Calculated properties

| Compound | Space group | Functional | Remark | Energy of mixing from Cs2Bi2O5 and K2Bi2O5 in the P1 structure [meV/atom] |
|---|---|---|---|---|
| triclinic CsKBi2O5 | P1, no. 1 | DFT-PBEsol | doubtful: the cell and its end members may not have kept one structure | 12.34 |